First-principles data

beryllium diffusion via the O–Si⁴⁺–O path around site 6 (∠Si–O–Si = 128° and 131°) in model B of the -1.5%-strained Si(001)/SiO<sub>2</sub> interface; PET-MAD (a learned potential); net energy change on hopping: 1.71 eV; hopping barrier: 2.80 eV
Ge hopping along Ge(for Si⁴⁺)-O-Si⁴⁺ in amorphous SiO2, model G (across 21: Si-O-Si 130°); PET-MAD (a learned potential); net energy change on hopping: 1.46 eV; hopping barrier: 1.88 eV
As hopping along Si²⁺-O-Ge(for Si²⁺) at a Si(001)/SiO2 interface, model B (across 7: Si-O-Si 137°); PET-MAD (a learned potential); net energy change on hopping: -0.915 eV; hopping barrier: 0 eV
Si hopping along O-Si⁴⁺-O in amorphous SiO2, model E (around 32: Si-O-Si 120° and 133°); HSE06 (VASP, on relaxed structures); net energy change on hopping: 0.620 eV; hopping barrier: 2.02 eV
Si hopping along Si³⁺-NH(for O)-Si⁴⁺ at a Si(110)/SiO2 interface, model D (across 3: Si-O-Si 125°) at +2.0% strain; HSE06; net energy change on hopping: 0.613 eV; hopping barrier: 1.76 eV
boron diffusion via Si⁰-Si³⁺-O in the rough Si(001)/SiO<sub>2</sub> interface model (entry 1, d(Si-Si) = 2.35 Å, ∠Si-O-Si = 115°) at an applied strain of +0.4%; PET-MAD (a learned potential); net energy change on hopping: 0.609 eV; hopping barrier: 1.49 eV
C hop via O-Si⁴⁺-O (Si(110)/SiO<sub>2</sub> interface, model A, around site 8, ∠Si-O-Si 129°/153°, strain +4.0%); HSE06; net energy change on hopping: -1.69 eV; hopping barrier: 2.29 eV
zirconium diffusion via the Si⁰–Si²⁺–O pathway at the -1.5% strained SiO<sub>2</sub>/Si(001) interface (model B, entry 21, d(Si–Si) = 2.35 Å, ∠Si–O–Si = 142°); PET-MAD (a learned potential); net energy change on hopping: 0.736 eV; hopping barrier: 2.05 eV
N hopping along Si⁰-Si²⁺-CH2(for O) at a Si(110)/SiO2 interface, model A (entry 70: Si-Si 2.40 Å, Si-O-Si 157°) at +4.4% strain with charge -1; HSE06 (remark: the structure didn't stay intact); net energy change on hopping: 0.874 eV; hopping barrier: 3.10 eV
O–Si(IV)–O jump of oxygen in a-SiO<sub>2</sub> (model A, site 1, ∠Si–O–Si = 119°, 138°); r²SCAN (VASP, relaxed, test path: True); net energy change on hopping: 0.205 eV; hopping barrier: 1.97 eV
B diffusion hop along the Ge–N_O–Si²⁺ path in Si(001)/SiO<sub>2</sub> interface model A (Ge replacing one Si²⁺, across site 14, ∠Si–O–Si = 142°) at a strain of +7.0%; PET-MAD (a learned potential); net energy change on hopping: 0.548 eV; hopping barrier: 2.22 eV
Si⁰ → Si³⁺ → O pathway for Li diffusion at the Si(110)–SiO<sub>2</sub> interface (model H, entry 52, Si–Si = 2.31 Å, Si–O–Si = 146°); HSE06 (CP2K, on a learned potential's structure); net energy change on hopping: -0.478 eV; hopping barrier: 0.0708 eV